Calculated properties

We ran DFT-r2SCAN on Zr4AuZn (P4/mmm, No. 123) and found that its electron occupation of the 4d subshell per zirconium atom is 3.2, its DOS-weighted average of E − EF over occupied Zr 4d states is -1.63 eV, its electron occupation of the 5d subshell per gold atom is 9.5, its DOS-weighted average of E − EF over occupied Au 5d states is -5.35 eV, its electron occupation of the 3d subshell per zinc atom is 9.9 and its DOS-weighted average of E − EF over occupied Zn 3d states is -7.34 eV. When BaLa5Bi6 (C2/m, No. 12) is calculated with r2SCAN+rVV10, the electron occupation of the 5p subshell per barium atom is 6.0, the DOS-weighted average of E − EF over occupied Ba 5p states is -12.88 eV, the electron occupation of the 5d subshell per lanthanum atom is 1.9, the electron occupation of the 4f subshell per lanthanum atom is 0.1, the DOS-weighted average of E − EF over occupied La 4f states is -0.66 eV and the electron occupation of the 6s subshell per bismuth atom is 1.7.